According to r²SCAN-L, MnFe5Co2Ni2 [P4mm] (remark: doubtful: it includes the strain energy of another functional's geometry) has a ΔH_f of 0.1 eV per atom. At the SCAN+rVV10 level, a 2D slab of Hf4PtS10 [C2/m] (1 layer) shows a theoretical direct gap E_g,dir of 1.601 eV.